GaP(110) [F-43m]/GdTaO4(010) [P2/c] heterointerface, lattice match 2; r²SCAN+rVV10 with HSE06 band edges (remark: 4f levels left out); ΔEv (GaP relative to GdTaO4): 3.62 eV; ΔEc (GaP relative to GdTaO4): 0.226 eV
SrZrO3(001) [Pnma]/BeTe(110) [F-43m] heterointerface; r²SCAN+rVV10 with HSE06 band edges; ΔEv (SrZrO3 relative to BeTe): -3.51 eV; ΔEc (SrZrO3 relative to BeTe): -0.589 eV
R-3m LaSb5O12(10-14) on Cc Cu2GeS3(010); r²SCAN+rVV10 with HSE06 band edges; ΔEv (LaSb5O12 relative to Cu2GeS3): -1.52 eV; ΔEc (LaSb5O12 relative to Cu2GeS3): 1.95 eV
Li2S(111) [Fm-3m]/Si(111) [Fd-3m] heterointerface; r²SCAN+rVV10 with HSE06 band edges; ΔEv (Li2S relative to Si): -0.929 eV; ΔEc (Li2S relative to Si): 2.28 eV